Formula, Symmetry, Case, Functional, Remark, Result
"bare Si(100), with buckled dimers (p(2×2))", -, "surface Si atom (bonded to 3 Si, and to F of the adsorbate; 0.3 Å below the adsorbate-free surface's top heavy atom) beside reacted BF3 (split into BF2 (on Si) and F (on Si)), coverage 0.85 per nm²", r2SCAN on r2SCAN+rVV10 geometries, other products may be lower, initial-state Bader charge of Si (no core hole) 0.84 e; Bader charge of Si with the core hole (hole charge included) -0.23 e
MoSi2, I4/mmm, "free-standing (001) slab, 0.78 nm thick,, 6 atomic layers, both faces Si-terminated and cut 1.29 Å above the next Mo layer, with 9.7 F atoms/nm² adsorbed in an ordered layer on the top face, 300 K, current along [010]", r2SCAN, not checked against measurements, ballistic conductance per unit width for a Fermi level shift of -0.2 eV 5.01 G₀/nm; ballistic conductance per unit width for a Fermi level shift of -0.1 eV 4.80 G₀/nm; ballistic conductance per unit width for a Fermi level shift of +0.1 eV 5.90 G₀/nm; ballistic conductance per unit width for a Fermi level shift of +0.2 eV 6.88 G₀/nm
"fluorinated monoclinic HfO2(-111), with 18.3 F per nm²", -, "surface Hf atom (bonded to 5 F and O, and to N of the adsorbate; 0.1 Å below the adsorbate-free surface's top heavy atom) beside intact adsorbed SiMe3(NMe2), coverage 0.76 per nm²", PBEsol ΔSCF on r2SCAN+rVV10 geometries, "its lab check passed, but had no case like this; the surface is metastable, as it has a lower form; its calibration, in a metal, may not carry over; a bond of the surface opens; less sure for a transition metal in a compound", "Hf 4f7/2 binding energy (referenced to the vacuum level of the adsorbate-free surface, calibrated to one measured line) 24.43 eV"
gas-phase dissociation Si(OEt)4⁺ → Si(OEt)3⁺ + OEt, -, -, ωB97M-V//ωB97X-D3(BJ), not checked against measurements; a structure keeps a stray imaginary mode, ΔE_diss(0 K) 1.74 eV
neutral As atom interacting with a neutral Ag atom in vacuum, -, "lowest electronic state found, spin-unrestricted", scalar-relativistic r2SCAN, "the basis may hold a barely bound electron too tightly; spin-contaminated, so the true ground state's may differ", number of excess majority-spin electrons at a distance of 0.35 Å 0.00
reaction Rh(acac)(cod)* → Rh(cyclo[CH2CH2CHCHCH2CHCHCH])(acac)* + H* on Rh(111), -, "acac: acetylacetonate, cod: 1,5-cyclooctadiene", optB88-vdW//rev-vdW-DF2, this method puts whole depositions too far uphill, energy of reaction with all species adsorbed separately -0.13 eV
amorphous Al2O3 with 7.2 OH/nm², -, "MoOCl4 adsorbed on a full inhibitor layer of acetic acid (bound by AcOH + OH* → C2H3O2* + H2O; 5.4 per nm²), 1.11 nm² cell", transition-state theory on optB88-vdW//r2SCAN+rVV10, not checked against measurements; one patch of a glass that a learned potential made; the reference layer relaxed to a lower form; the slab has a lower form; with estimated vibrations, molecular desorption activation energy from the local Arrhenius slope at 400 °C 0.94 eV; log10 of the molecular desorption rate constant in s⁻¹ at 250 °C 8.4; log10 of the molecular desorption rate constant in s⁻¹ at 400 °C 10.4; log10 of the molecular desorption rate constant in s⁻¹ at 550 °C 11.7
wurtzite-type AlN with zinc substituted on 16.7% and titanium on 16.7% of the cation sites, -, "(0001) film at +1% biaxial strain, one quasi-random Al32Zn8Ti8N48 cell, single domain", LDA, not checked against measurements, "piezoelectric stress constant e33 2.15 C/m2; piezoelectric stress constant e31 -0.56 C/m2; piezoelectric stress constant e15 -0.22 C/m2; e31,f -1.64 C/m2"